compound & space group & case & theory & result & measured \\
\hline
yttrium(III) chloride & C2/m, monoclinic & - & r²SCAN+rVV10 & crystallographic density D$_{x}$ 2.71 g cm⁻³; decomposition energy (negative if stable) 20 meV per atom; cohesive energy per atom 4.75 eV atom⁻¹ & density = 2.61 g/cm³ (monoclinic, 298 K, X-ray density), cohesive energy = 4.64 eV per atom (heats of formation) \\
K15F16 & I4/m & no spin & r²SCAN+rVV10 & crystallographic density D$_{x}$ 2.34 g cm⁻³; cohesive energy per atom 3.75 eV atom⁻¹ & - \\
V$_{2}$CuO$_{4}$ & C2/m, monoclinic & - & r2SCAN meta-GGA & maximum local magnetic moment 1.27 μB; saturation magnetisation μ_0M_s 0.47 T; energy by which FM order is favored over the best competing order 59 meV per magnetic atom & - \\
Cu2ZnCl4 & I-4 & - & HSE06 hybrid DFT & theoretical minimum direct band gap 3.18 eV & - \\